DFT results

According to HSE06-D3(BJ)//r2SCAN+rVV10, the etch step (*Ge)(*GeF)(*Si)SiF + F2(g) → (*Ge)(*GeF)SiF2 + *SiF (F2 breaking the Si-Si back bond) on Si0.5Ge0.5(100)-(2×1), with one F on each dimer atom (at the Si that starts bonded to F at 1.59, Si at 2.35, Ge at 2.39 and Ge at 2.47 Å, whose 2.35 Å bond breaks, 1.22 nm² cell) (remark: not checked against measurements; one random arrangement of the alloy) has a reaction energy (from the separated reactants to the product) of -7.05 eV.
According to LAK, Sn5Rh6B2 (space group No. 189) (at the r2SCAN equilibrium geometry) has a mean Fermi velocity of 5.89 ×10⁵ m/s.
At the rev-vdW-DF2 level, atomic Si adsorbed on Si-terminated PtSi(011) (axes b < a < c) (remark: this method missed its lab check) shows a formation energy (against SiH4(g) and H2(g)) of 0.04 eV.
According to rev-vdW-DF2//r2SCAN+rVV10, the etch step *TaBr3 + *Br → TaBr4(g) (the Ta is an adatom, and takes Br from the terrace) on Br-covered Ta(110) (3.3 Br atoms per nm² on the terrace) (1.23 nm^2 surface supercell) (remark: not checked against measurements; a lower path may exist; the open-shell product is less sure; the saddle may be that of another motion) has an overall barrier (largest rise from any state to a later one, desorption included) of 5.21 eV.
According to detailed balance with unit sticking on r2SCAN+rVV10//rev-vdW-DF2, chd adsorbed on Si-terminated tetragonal MoSi2(112) (chd: 1,3-cyclohexadiene) (remark: the same calculation in rev-vdW-DF2 missed its lab check on binding energies) has a log10 of the desorption rate constant in s⁻¹ (200 °C) of -3.6, a log10 of the desorption rate constant in s⁻¹ (300 °C) of 0.2 and a log10 of the desorption rate constant in s⁻¹ (400 °C) of 2.9.
At the DD-PBE0 level, nitrogen incorporated in place of oxygen in an amorphous oxide of In, Ga and Zn in the atomic ratio 5:1:6 (for E_F at the conduction band minimum and ½N2 and ½O2 reservoirs, at the oxygen site formerly bound to zinc at 2.02 and 2.03 Å and indium at 2.17 and 2.19 Å) (remark: a learned potential made the glass; not checked against measurements, and a related check on crystals missed; a single hole may be bound too weakly; one site in one model) shows a formation energy (charge 0) of 4.73 eV.
According to r2SCAN+rVV10, one Au atom on free-standing pristine monolayer 1T-HfS2 (remark: not checked against measurements) has a barrier to pass through the sheet from where it lands of 2.51 eV.
According to r2SCAN+rVV10, rocksalt-structured AlN with 33.3% of its cation sites taken by Ca and 16.7% by V (fully relaxed Al24Ca16V8N48 supercell, one special quasi-random structure) (remark: not checked against measurements) has a lattice constant a of 4.438 Å.
According to r²SCAN, a Ga atom (bonded to 4 O; 3.63 Å from the defect) at interstitial H (charge +1; as a hydroxyl; nearest metals In at 2.5 Å, In at 2.5 Å, Zn at 2.6 Å, In at 2.7 Å and In at 2.7 Å) in InGaZnO4 in a low-density amorphous state at 4.75 g/cm³ (remark: such values missed their lab check; a learned potential made the glass) has a quadrupole coupling C_Q of ⁷¹Ga of 21.3 MHz and a field-gradient asymmetry η of 0.83.
According to ωB97M(2)//PBE0-D3(BJ), gaseous Co(Me-amd)2 (Me-amd: N,N'-dimethylacetamidinato) (remark: a ground state's spin is unsure) has an energy of the doublet relative to the quartet of -19.8 kJ/mol.
At the r2SCAN ΔSCF on r2SCAN+rVV10 geometries level, a Zr atom (in C2H7NOZr; bonded to O and N, and to 3 O of the surface) of the adsorbed product of the step (O)2Zr(NMe2)2* + H2O → (O)2Zr(NMe2)(OH)* + HNMe2 (earlier: Zr(NMe2)4 binds at O-H and loses NMe2 as HNMe2, then the grafted group loses NMe2 as HNMe2 to another O-H) on hydroxylated monoclinic ZrO2 (-111) facet with 4.5 μ-OH groups per nm² (adsorbed at a surface density of 0.75 × 10¹⁴ per cm²) (remark: its lab check passed, but had no case like this; the product may have lower forms; less sure for a transition metal in a compound) shows a core-level Zr 3d5/2 binding-energy shift (relative to the substrate's own line) of -0.35 eV, an initial-state part of the Zr 3d5/2 shift (relative to the substrate's own line) of -0.73 eV and a final-state (screening) part of the Zr 3d5/2 shift (relative to the substrate's own line) of 0.38 eV.
At the RPBE//rev-vdW-DF2 level, the reaction MoO2F2(g) + 1/2 chd(g) → Mo(s) + 1/3 C6H6(g) + CO2(g) + 2 HF(g) (chd: 1,3-cyclohexadiene) (remark: this method missed its lab check, putting depositions too far uphill) shows an electronic reaction energy of 1.44 eV, a reaction free energy with each gas at 1 bar (200 °C) of 0.32 eV, a reaction free energy with each gas at 1 bar (300 °C) of 0.09 eV and a reaction free energy with each gas at 1 bar (400 °C) of -0.14 eV.
At the PBEsol at r2SCAN's lattice level, a complex of O at an interstitial site and substitutional Ga on the Si site in 4H-silicon carbide (4H polytype, charge +1, Cs symmetry, local vibrational mode: the highest of 3, mainly a stretch of C-O) shows a harmonic wavenumber of 1317 cm-1.
According to ωB97X-D3(BJ), the gas-phase reaction MoOF4 + Si(OH)2(OSiH3)2 → MoO(OSi(OH)(OSiH3)2)F3 + HF (second reactant: a molecular model of a geminal silanol; surface modeled: silica) has a Mo-F distance (reacting bond in the first reactant) of 1.84 Å, a Mo-F Mayer bond order (reacting bond in the first reactant) of 0.90, a Hirshfeld charge on the Mo in the first reactant of 1.13 e, a H-O distance (reacting bond in the second reactant) of 0.96 Å and a H-O Mayer bond order (reacting bond in the second reactant) of 0.93.
At the transition-state theory on optB88-vdW//r2SCAN+rVV10 level, butylphosphonic acid adsorbed on TiN(111), with a full layer of O in the places of the next N, and H on one O in three (0.93 nm² cell) (remark: not checked against measurements) shows a Arrhenius activation energy of molecular desorption (250 °C) of 1.60 eV, a log10 of the rate constant of molecular desorption in s⁻¹ (150 °C) of 0.7, a log10 of the rate constant of molecular desorption in s⁻¹ (250 °C) of 4.4, a log10 of the rate constant of molecular desorption in s⁻¹ (350 °C) of 6.8 and a log10 of the rate constant of molecular desorption in s⁻¹ (450 °C) of 8.6.
At the r2SCAN-D4//PBE0-D3(BJ) level, the gas-phase reaction Ru(CO)4(PH3) → Ru(CO)4 + PH3 (remark: this method missed its lab check) shows a bond dissociation enthalpy at 298 K of 127.6 kJ/mol.